Simulation summary

InGaZnO4 in a low-density amorphous state at 5.53 g/cm³, O atom (bonded to 4 In; 3.49 Å from the defect) at interstitial H (charge +1; as a hydroxyl; nearest metals In at 2.6 Å, In at 2.6 Å, In at 2.7 Å, Ga at 2.8 Å and Ga at 2.8 Å); r2SCAN (remark: not checked against measurements; a learned potential made the glass; includes a lasting rearrangement of the glass; without the cell's charged background, about 0.2 eV higher per unit of positive charge; with the core hole its sign may differ); ΔEB(O 1s, initial state) with respect to the pristine-film O average 0.23 eV; initial-state ΔBE(O 1s) vs. the same atom without the defect 0.18 eV